DFT results

Within PBEsol, the (110) surface of Cu4BaP2 (#12) (d_slab = 11.4 Å) is found to have a workfunction of 4.46 eV.
Within BEEF-vdW, a (0001) film of TaNi3 (about 13 Å thick, with Cu for the outermost Ni) is found to have a workfunction of 4.75 eV.